Simulation summary

| Crystal | Space group | Theory | Largest atomic moment [μB] | Magnetisation [T] | Lead of parallel spins over the best other order [meV per magnetic atom] |
|---|---|---|---|---|---|
| CuBe2O3 | P42/mmc | r2SCAN+U | 0.66 | 0.00 | -3 |